Calculated properties

formula	symmetry	case	theory	remark	result
Hf₀.₅Zr₀.₅O₂ (tetragonal, P42/nmc, (100) orientation) between the Ta-terminated (111) faces of two TaN electrodes shorted together	-	8 cation planes thick, ordered alloy, clamped to the polar phase's lattice, pseudocubic indices, fourfold axis in the plane along the polar phase's long axis, rock-salt TaN strained to fit the film, abrupt single-domain model	PBEsol with a finer k-mesh on r2SCAN+rVV10 geometries	not checked against measurements; some inner layers became distorted; an electrode reconstructed; an electrode reconstructed in the reference capacitor	change in the capacitor's total energy on going from the polar film to this phase 19 meV per formula unit
missing O atom near the interface of SiO₂ with 4H-SiC(1-100)	-	1.3 Å into the amorphous SiO2 from interface 1, at a site bonded to 2 Si, Fermi level at the VBM of 4H-SiC, against O2 molecules	HSE06	one site in one model; not checked against measurements	E^f (q = 0) 4.87 eV
F-43m InSb host with silicon incorporated at 3.12% of the indium lattice positions (4.5×10²⁰ cm⁻³)	-	periodic impurity array (q = 0), undoped r2SCAN+rVV10 latt. params., w/o SOC	HSE06 on r2SCAN geometries	this method missed its lab check; the Fermi level is uncertain; the sampled k-points may miss some valleys	Fermi energy E_F above the valence-band maximum (VBM) 1.234 eV; upward shift of the absorption onset energy 0.984 eV
periclase (MgO)	-	Mg-site Fe (Fe_Mg), charge +1, spin 5/2, about Oh symmetry, nucleus: O with 1 Fe at 2.05 Å and 5 Mg at 2.12 to 2.18 Å, 2.05 Å from the atom with the most spin, mean of 6 alike	PBEsol on HSE06 geometries	-	isotropic part of the ¹⁷O hyperfine tensor -9.87 MHz; ¹⁷O anisotropic hfi parameter (A∥ − a)/2 -2.35 MHz; nuclear quadrupole coupling constant of ¹⁷O -1.44 MHz; spin density integrated over the atom's Voronoi cell 0.142 electrons
TiI₄/SiH₂I₂ thermal ALD process for TiSi₂ on Si-terminated TiSi₂(111) (C54 phase)	-	doses: 10 Pa for 2 s then 100 Pa for 10 s, with 5 s purges	a mean-field microkinetic model on optB88-vdW//rev-vdW-DF2 (worse than guessing on published processes)	this model missed its lab check; some by-products' volatility is assumed; saturation is unsure, as dense layers rebuild the surface; no growth of TiSi2; that may be false, as this functional puts deposition too far uphill	net Si atom uptake per ALD cycle at 200 °C 0.0063 atoms/nm²
amorphous InGaZnO₄ bearing 6.9 OH groups per square nanometer	-	surface Ga atom (bonded to 4 O; 4.7 Å below the adsorbate-free surface's top heavy atom) beside the adsorbed product of the step O-H* + O-AlMeCl* → (O)2AlCl* + CH4 (earlier: AlMe2Cl monomer binds at O-H and loses Me as CH4), at a coverage of 0.86/nm²	PBEsol ΔSCF on r2SCAN+rVV10 geometries	its lab check passed, but had no case like this; one small patch, and a learned potential made the glass; the surface is metastable, as it has a lower form; the product may have lower forms	binding energy offset of the gallium 2p3/2 photoemission peak from the substrate's own peak -0.16 eV
alpha-SnO	P4/nmm	vacancy of O, net spin 0 μB at charge +2 and 1 μB at charge +1	DD-r2SCAN	one charge is never the lowest (negative U); such values missed their lab check	relaxation energy in charge state +2, from the equilibrium geometry of charge state +1 0.65 eV; Huang–Rhys factor for lattice relaxation after the charge-state change +1 → +2, evaluated in charge state +2 33; effective vibrational quantum ħΩ at charge +2 along the generalized coordinate Q between charge states +2 and +1 16 meV; effective vibrational quantum ħΩ at charge +1 along the generalized coordinate Q between charge states +2 and +1 17 meV
cubic CaF₂	-	Ca-site La (La_Ca), N↑ − N↓ equivalent to 1 μB at q = 0 and 0 μB at q = -1, higher-lying local minimum at q = -1	HSE06	from an extrapolated curve; such barriers missed their lab check, and real ones can be far lower	Marcus barrier height for electron trapping at the defect with charge 0 0.30 eV